Computed values

With r2SCAN+rVV10, we obtain for Al₉O in P3m1, No. 156 a bulk modulus of 100 GPa.
Calculations on AgCuGa₂O₄ in P6̄m2, No. 187 with DFT-r2SCAN yield a density of 6.78 g/cm³, an energy above competing phases of 29 meV/atom and a cohesive energy of 4.41 eV/atom.
With r2SCAN+rVV10, we obtain for the (311) surface of VTc2Ga in Fm-3m a surface energy of 2.80 J/m².
With DFT-r2SCAN, we obtain for Zr₄Al₃Pb₂C₅ in R3m, No. 160 (remark: the magnetic order is undecided) a net magnetic moment of 0.00 μB per atom.
Calculations on AlTaO₄ in Cmmm, No. 65 with DFT-r2SCAN yield a bulk modulus of 238 GPa.
Calculations on NbO(AsO₄) in P2₁/c, No. 14 with DFT-r2SCAN yield a net magnetic moment of 0.00 μB per atom.
With DFT-r2SCAN, we obtain for NbSb₃O₈ in P1̄, No. 2 a formation energy of -1.89 eV per atom.
With DFT-r2SCAN, we obtain for OsSeS in P213 a formation energy of -0.37 eV per atom.